ThBaBr₆ in Pmma, No. 51 by HSE06 => theoretical least direct gap 4.01 eV
CsTaS3 in Pna21 by HSE06 => theoretical band gap 1.15 eV
NaCa2N6 in I4/mmm by r2SCAN => volume 12.6 Å³/atom
Be₂Lu₂O₅ in C2/c, No. 15 by HSE06 => theoretical least direct gap 6.02 eV, density 8.33 g/cm³
CuCs₄O₄ in C2/m, No. 12 by PBE => volume 25.7 Å³/atom
orthorhombic silver tantalate in Cmcm, No. 63 by HSE06 => net moment 0.00 μB/atom
NiMnO(PO4) in C2/c by r2SCAN+U => density 4.31 g/cm³
Fe₃V in P4/mmm, No. 123 by r2SCAN (remark: metallic, and in good metals electrons carry most of the heat) => Debye mean of the sound speeds 3.82 km/s, highest sound speed in any direction 6.29 km/s, lowest sound speed in any direction 2.98 km/s, acoustic impedance of a polycrystal 45.1 MRayl, least lattice thermal conductivity at 300 K by Cahill's model 1.16 W/(m K)